DFT results

Compound; Symmetry; Functional; Result
(0001)-oriented bismuth thiochloride surface; R-3m, no. 166; r2SCAN+rVV10; ionization energy 6.9 eV
Si: the Si(001) surface with 1 B, 1 P, 1 Si and 1 H added, structure 27b9e0; -; PBEsol; energy from the start -2.67 eV
Ti2Ge3Se; Cmcm; DFT-r2SCAN; volume 17 Å³ per atom
lead thorium iodide (PbThI6); P-31c, no. 163; r2SCAN+rVV10; volume 44 Å³ per atom